Q: What does HSE06 give for Na on Ga's site in beta-Ga2O3 (C2/m) (charge -1, spin 1/2, on the Ga site with 6 O at a mean 2.00 Å, about C1 symmetry, nucleus: Ga with 4 O at 1.81 to 1.90 Å, 1.9 Å from the atom with the most spin) (remark: the isotropic part lacks core polarization)?
A: The isotropic ⁶⁹Ga hyperfine coupling a is -80.3 MHz and the axial ⁶⁹Ga hyperfine coupling b (A∥ = a + 2b) is -1.87 MHz.

Q: What does PBEsol on HSE06 geometries give for gallium-site iron (Fe_Ga) in hexagonal gallium(III) nitride (charge -1, spin 2, about Cs symmetry, nucleus: Ga with 4 N at 1.91 to 1.96 Å, 3.17 Å from the atom with the most spin, mean of 2 alike) (remark: not a gapped ground state in this method; the isotropic part lacks core polarization)?
A: The isotropic ⁶⁹Ga hyperfine coupling a is 10.5 MHz and the axial ⁶⁹Ga hyperfine coupling b (A∥ = a + 2b) is 0.67 MHz.